Computed values

HoPdAl intermetallic (Pnma)
functional: r²SCAN
Fermi velocity: 4.93 10⁵ m/s

HoPtGa intermetallic (Pnma)
functional: r²SCAN
Fermi velocity: 5.15 10⁵ m/s